DFT results

When the Be–Hf pair (neutral atoms, isolated) (lowest state found, repulsive part of V(R), classical collision of moving Be with stationary Hf, lab-frame projectile energy) is calculated with scalar-relativistic r²SCAN (remark: not checked against measurements), the nuclear stopping cross-section ε_n at an incident energy of 105 eV is 22.5 eV Å², the nuclear stopping cross-section ε_n at an incident energy of 315 eV is 37.8 eV Å², the nuclear stopping cross-section ε_n at an incident energy of 1050 eV is 58.6 eV Å² and the nuclear stopping cross-section ε_n at an incident energy of 3151 eV is 77.6 eV Å².